{"formula": "tetragonal LaZn2PN4", "sg": "No. 121", "xc": "an optimally tuned hybrid with spin-orbit coupling", "theoretical band gap [eV]": 3.32}
{"formula": "trigonal Bi2Ge2Se5", "sg": "No. 164", "xc": "DFT-HSE06", "theoretical band gap [eV]": 0.95}
{"formula": "Y2ScN3", "sg": "P-3m1", "xc": "DD-RSH-CAM with spin-orbit coupling", "theoretical band gap [eV]": 0.98}
{"formula": "rhombohedral Ba3PdAs2", "sg": "No. 166", "xc": "DFT-r2SCAN", "theoretical band gap [eV]": 1.38}
{"formula": "orthorhombic Pr3SbO7", "sg": "No. 63", "xc": "DFT-HSE06", "remark": "4f levels left out", "theoretical band gap [eV]": 4.55}
{"formula": "CuBeGaSe3", "sg": "Cc", "xc": "DFT-HSE06", "theoretical band gap [eV]": 2.10}
{"formula": "tetragonal Zn2SbI", "sg": "No. 122", "xc": "DFT-HSE06", "theoretical band gap [eV]": 2.06}
{"formula": "AgZn2BO4", "sg": "I-42m", "xc": "evGW0", "theoretical band gap [eV]": 2.76}